RPBE on rescaled r2SCAN geometries gives a freestanding 0.94 nm (110) film of tantalum metal (Im-3m, no. 229) (4-atomic-layer-thick film) (remark: this method missed its lab check on elements' work functions) an electron work function of 4.67 eV.
r2SCAN molecular dynamics gives the recoil ejection of OH from the surface of amorphous Si2N2O with 1.7 NH2, 3.4 OH and 3.4 NH per nm² (outward momentum normal to the surface imparted to the entire OH moiety, attached via 1 O–Si bond with its O lying 1.02 Å beneath the topmost atom, 1.18 nm² simulation cell, 0 K) (remark: not checked against measurements; a learned potential made the glass; the threshold for a recoil of one of its atoms alone could be quite different) a minimum recoil kinetic energy needed to escape the surface of 7.38 eV and a recoil threshold energy normalised by the frozen-atom removal energy of 1.23.
harmonic transition-state theory on RPBE//rev-vdW-DF2 gives loss of one Cl atom from adsorbed TiCl2 to the surface, forming TiCl* and Cl*, on Si-terminated TiSi2 (C54) (111) a log10 of the rate constant of the forward reaction in s⁻¹ at 200 °C of 8.5, a log10 of the rate constant of the forward reaction in s⁻¹ at 300 °C of 9.1, a log10 of the rate constant of the forward reaction in s⁻¹ at 400 °C of 9.6 and a common logarithm of the rate constant of the back reaction in s⁻¹ per site, at 300 °C and unit coverages of 9.5.
r2SCAN+rVV10//rev-vdW-DF2 predicts that the reaction AlH(Me-amd)* → AlH* + Me-amd* on Al/Sc-terminated Al3Sc(111) (Me-amd: N,N'-dimethylacetamidinate) (remark: this method puts whole depositions too far uphill) has a reaction energy with each species adsorbed separately of 0.17 eV.
HSE06 on r2SCAN geometries predicts that an O atom (bonded to 1 Ga and 3 Zn; 3.78 Å from the defect) at an O vacancy holding two H (charge +2; as one H on metal and a hydroxyl; the missing O was bonded to 1 In and 2 Ga; nearest metals Ga at 1.7 Å, In at 2.2 Å, Ga at 2.5 Å, Zn at 3.0 Å and Ga at 3.5 Å) in low-density amorphous InGaZnO4 (5.53 g/cm³) (remark: such values missed their lab check; a learned potential made the glass) has a ¹⁷O C_Q of -1.98 MHz.
r2SCAN on r2SCAN+rVV10 geometries gives an N atom (in C3H10NOSi; bonded to 2 C and Si; accepting an H bond from O) of the adsorbed product of the step O-SiMe2(NMe2)* + H2O → O-SiMe(NMe2)(OH)* + CH4 (earlier: SiMe2(NMe2)2 binds at O-H and loses NMe2 as HNMe2) on α-cristobalite SiO2(101) with 4.9 single silanols per nm² (coverage 0.61 per nm²) (remark: the product may have lower forms) an initial-state Bader charge of N (no core hole) of -1.53 e, a Q_Bader of N (final state, incl. core-hole charge) of -1.32 e and an increase in the adsorbate's Bader electron population with the core hole (an overestimate of the charge transfer) of 0.11.
DFT-r2SCAN gives substitutional Nb on the W site in amorphous WN (averaged over sites) (remark: a learned potential made the glass) a net Bader charge of Nb of 1.71 e, an atoms-in-molecules (AIM) volume of Nb of 12.2 Å3, a magnetic moment on Nb of 0.0 μB and a nearest-neighbor distance of Nb of 2.06 Å.
ωB97M-V//ωB97X-D3(BJ) predicts that ion-pair production in the gas phase (e + HfClBr → HfBr⁺ + Cl⁻ + e) (remark: not checked against measurements; spin-contaminated) has a thermochemical threshold at 0 K of 8.64 eV.
DFT-r2SCAN predicts that substitutional B on the Si site at the Si-terminated CoSi2(111)/Ta-terminated WC-type TaN(0001) coincidence interface (substitution at the most open Si site, coverage one solute per 0.86 nm², 7 and 12 surface cells matched, relative rotation 10.9°, TaN strained -2.2% and -2.2%) (remark: not checked against measurements; an idealized interface, with no sites tried inside the TaN) has a segregation energy from substitutional solution in the CoSi2 bulk (negative when the solute is bound) of -0.94 eV.
ωB97M-V//ωB97X-D3(BJ) gives the gas-phase dissociative ionization e⁻ + VMe → V⁺ + CH3 + 2 e⁻ (remark: not checked against measurements) a thermochemical threshold at 0 K of 8.84 eV.
transition-state theory on r2SCAN+rVV10 predicts that the reaction N-H* + SiHCl3 → N-SiHCl2* + HCl on amorphous Si3N4, surface groups: 4.3 NH2/nm² + 4.3 NH/nm² (1.16 nm² supercell, gas pressure 10 Pa) (remark: this method missed its lab check on sticking probabilities; includes a surface proton's move; its edge-sharing tetrahedra may be unusually reactive; one patch of a glass that a learned potential made; the adsorbed by-product has given its proton to another atom; the slab has a lower form) has a log10 of the net turnover frequency in s⁻¹ at 150 °C, neglecting competing reactions of 3.3, a log10 of the net turnover frequency in s⁻¹ at 250 °C, neglecting competing reactions of 2.5, a log10 of the net turnover frequency in s⁻¹ at 350 °C, neglecting competing reactions of 1.9 and a log10 of the net turnover frequency in s⁻¹ at 450 °C, neglecting competing reactions of 1.5.
ωB97M-V//ωB97X-D3(BJ) gives the gas-phase reaction NH3 + SiH(OSiH3)3 → H2 + Si(NH2)(OSiH3)3 (second reactant: a molecular model of a hydride; surface modeled: silica) a quantum tunnelling correction factor at 100 °C from the Eckart model for the highest transition state of 1.8, a quantum tunnelling correction factor at 200 °C from the Eckart model for the highest transition state of 1.4, a quantum tunnelling correction factor at 300 °C from the Eckart model for the highest transition state of 1.3 and a quantum tunnelling correction factor at 400 °C from the Eckart model for the highest transition state of 1.2.
r2SCAN+rVV10 predicts that the tetragonal (P42/nmc) phase of Hf0.5Zr0.5O2 doped with Be on 3.12% of cation sites, with 1.56% of the O sites vacant for charge compensation (unstressed, disorder represented by a single Zr16Hf15BeO63 quasirandom cell) has a Bader charge of Be (average) of 1.76 e, a Bader charge of Hf (average) of 2.73 e, a Bader charge of Zr (average) of 2.69 e and a Bader charge of O (average) of -1.36 e.
DFT-HSE06 gives N substituting for P in free-standing puckered monolayer black phosphorus (remark: not checked against measurements) a formation energy when neutral (from N2 gas and black P) of 0.85 eV and a formation energy when neutral (with P from the monolayer itself and the rest from the elements) of 0.86 eV.
harmonic transition-state theory on rev-vdW-DF2 predicts that the reaction BOC(CF3)(CHC(CF3)(O))* → hfac* + B* on Cu(111) (hfac: hexafluoroacetylacetonate) (remark: this method missed its lab check on barriers) has a log10 of the rate constant of the forward reaction in s⁻¹ at 200 °C of -7.7, a log10 of the rate constant of the forward reaction in s⁻¹ at 300 °C of -4.2, a log10 of the rate constant of the forward reaction in s⁻¹ at 400 °C of -1.7 and a common logarithm of the rate constant of the back reaction in s⁻¹ per site, at 300 °C and unit coverages of 10.3.
B3LYP-D4/C-PCM gives the first transition state in the aqueous cleavage of the Si-O bond of SiH(OSiH3)2-OSiH3 (a cluster model of hydrogen silsesquioxane) by OH⁻ (3 further explicit waters, etchant at 1 mol/L, associative path; at this point: Si-O forms and H transfer) a Si-O bond distance (bond to the leaving group) of 1.645 Å, an imaginary frequency (absolute value) of 791 cm⁻¹, a silicon–oxygen separation along the forming bond of 2.853 Å and an angle between the incoming and leaving groups at the reaction center of 172 °.
PBE0-D3(BJ) on r2SCAN+rVV10 geometries gives one He atom in ZrO2 with an amorphous structure (at the minimum-energy site of one simulation cell, centre 2.38 Å from the closest atom of the guest-free glass, closest contact He···O = 2.45 Å) (remark: not checked against measurements; a learned potential made the glass) an incorporation energy relative to the isolated gas species (negative if bound) of 0.16 eV.
PBE0-D3(BJ)//ωB97X-D3(BJ) predicts that the gas-phase dissociative ionization e⁻ + GeHEt3 → GeEt3⁺ + H + 2 e⁻ (remark: not checked against measurements) has a thermochemical threshold at 0 K of 9.50 eV.
r2SCAN+rVV10 predicts that an unsupported 6-cation-layer (011) slab cleaved from ferroelectric o-HfO2 (Pca21) (polarized along c, with F⁻ adsorbates on the positive surface and fluorine substituted for oxygen on the negative, each at a coverage of 1 per 37 Å²) (remark: not checked against measurements) has a polar displacement at the film centre normalised to bulk, projected on the bulk polarisation direction of 106 %, an in-plane cation–anion polar displacement magnitude δ∥ at the film center of 0.217 Å and an out-of-plane cation displacement relative to the anions at the slab centre (towards the positive face) of 0.217 Å.
scalar-relativistic CCSD(T) gives a homonuclear pair of neutral copper atoms in isolation (collision treated classically, repulsive wall only, lowest state found, as a function of relative translational energy) (remark: not checked against measurements; less sure, as one determinant describes the pair poorly) a transport cross-section σtr at E = 100 eV of 3.47 Å².
B2GP-PLYP-D3(BJ)//ωB97X-D3(BJ) predicts that the ionizing electron–Cr(CO)3 collision producing Cr(CO)2 + CO⁺ + 2e in the gas phase (remark: not checked against measurements; a ground state's spin is unsure) has a thermochemical threshold at 0 K of 15.38 eV.
DFT-r2SCAN predicts that C diffusion along the Σ5(310)[001] STGB in fcc Rh (remark: this method missed its lab check) has a segregation energy referenced to the solute's lowest-energy site in bulk Rh (negative values favor segregation) of -0.86 eV.
harmonic transition-state theory on RPBE//rev-vdW-DF2 predicts that the reaction SiH2I2* → SiHI2* + H* on Ru/Si-terminated CsCl-type RuSi(110) (remark: the barrier may be too low, as DFT didn't follow the whole path; it probably has a faster way to split; the saddle is mainly another motion than the bond's breaking) has a log10 of the rate constant of the forward reaction in s⁻¹ at 200 °C of 9.3, a log10 of the rate constant of the forward reaction in s⁻¹ at 300 °C of 9.9, a log10 of the rate constant of the forward reaction in s⁻¹ at 400 °C of 10.2, a common logarithm of the rate constant of the back reaction in s⁻¹ per site, at 300 °C and unit coverages of 7.9 and a common logarithm of the reaction probability per molecule striking the surface from the gas at 300 °C of -0.5.
DFT-PBEsol predicts that a 4-atom Mo cluster on Si(111), with one CH3 on each top Si atom (unreacted with the surface) (remark: the same calculation in r2SCAN+rVV10 missed its lab check; may include a change of the surface itself; rests on an intact structure that is metastable against reacting with the surface) has an energy of the heaped or upright form less the flat-lying form of -0.37 eV.